DFT results

Within RPBE on rescaled PBEsol geometries, a step running parallel to [011] on Al-terminated (100) terraces of cubic NiAl (space group Pm-3m) (unreconstructed, one layer high, from the vicinal (6 -1 1) surface with terraces 12.2 Å wide, second lowest-energy edge termination in PBEsol at midway chemical potentials, whose least coordinated atom is Al with 6 neighbours, stoichiometric) (remark: such dipoles came out smaller than the few measured ones) is found to have a step dipole moment per repeat unit (positive when it reduces the work function) of 0.020 D.